1. Ac2MnNpO8 in #2: r²SCAN ΔE to next VB (same spin) 0.06 eV
2. LaPt2 in P6/mmm: r²SCAN net magnetization 0.10 μB/atom
3. Y4AuCSb in #63: r²SCAN C-site Vzz 0.78 ×10²¹ V/m², electric field gradient asymmetry η at the carbon nucleus 0.49, Sb-site Vzz -10.1 ×10²¹ V/m², electric field gradient asymmetry η at the antimony nucleus 0.00, magnitude of CQ(Sb) 133 MHz, max. NQR freq. (Sb) 39.8 MHz
4. ZrNbAl4 in #216: r²SCAN average QTAIM atomic volume of Zr 15.9 Å3, average QTAIM atomic volume of Nb 19.8 Å3, average QTAIM atomic volume of Al 16.0 Å3
5. ordered Ba0.5Sr0.5Sn in #38: r²SCAN elastic stiffness constant C44 15.0 GPa, elastic stiffness constant C55 16.9 GPa, elastic stiffness constant C66 33.2 GPa
6. Mg5Ag4In in P4/mmm: r²SCAN CIE L* 93, color coordinate a* 0.00, b* 1, C* value in CIELAB color space 1
7. Sr3Te2Se in #71: HSE computed Eg^dir 3.07 eV, computed Eg^SOC 2.26 eV, computed minimum vertical band gap in the presence of SOC 2.86 eV
8. Sc6MgNi5 in #65: r²SCAN average QTAIM atomic volume of Sc 11.6 Å3, average QTAIM atomic volume of Mg 7.9 Å3, average QTAIM atomic volume of Ni 24.2 Å3
9. distrontium iridium tetroxide in #139: r²SCAN interband imaginary permittivity ε″ at 0.5 eV 0.61, interband imaginary permittivity ε″ at 0.75 eV 0.21, interband imaginary permittivity ε″ at 1 eV 0.07, interband imaginary permittivity ε″ at 1.25 eV 0.02, interband imaginary permittivity ε″ at 1.5 eV 0.04, interband imaginary permittivity ε″ at 2 eV 0.16
10. K2RaSnPo4 in #121: r²SCAN shifted to the HSE06 gap+SOC index of refraction at 589 nm for light polarized perpendicular to the c-axis 2.20, refractive index along the c axis at 589 nm 2.32
11. Zr4AuGaN2 in #187: r²SCAN unscreened Drude plasma frequency ħω_p 3.55 eV, lowest bare plasma energy over all polarisations 2.13 eV, first (lowest) plasmon energy 15.11 eV, plasmonic figure of merit −ε′/ε″ at 633 nm 0.11, solar absorptivity of the opaque material 43 %, daylight transmission at 10 nm thickness 26 %
12. BaLaCrO4 in #107: r²SCAN+U shifted to the HSE06 gap index of refraction at 589 nm for light polarized perpendicular to the c-axis 2.14, refractive index along the c axis at 589 nm 2.20
13. Sc3Zr2Al3 in #71: r²SCAN CIE L* 80, color coordinate a* 1, b* 4, C* value in CIELAB color space 4
14. MgMnV(PO4)2F2 in #2: r²SCAN+U electron DOS effective mass 18 mₑ, electron effective density of states (Nc) at 300 K 2e+21 cm^-3, E(next same-spin CB) − E(lowest CB) 0.09 eV, valence-band hole effective mass 1.9 mₑ, hole DOS mass mdh 3.6 mₑ, Nv at 300 K 1.7e+20 cm^-3
15. Y4PdAl in F-43m: r²SCAN (remark: metallic, and in good metals electrons carry most of the heat) Wiedemann–Franz estimate of κe at T = 300 K 3.1 W/(m·K), B/G 2.28, compressional wave velocity 4.40 km s⁻¹, shear wave velocity 2.31 km s⁻¹, mean sound velocity vm 2.59 km s⁻¹, Debye temperature θD 259 K, minimum lattice thermal conductivity κ_min 0.57 W/(m·K)
16. LiPmS2 in #166: r²SCAN (remark: 4f levels left out) ΔE_hull 4 meV/atom, crystal density 4.11 g/cm³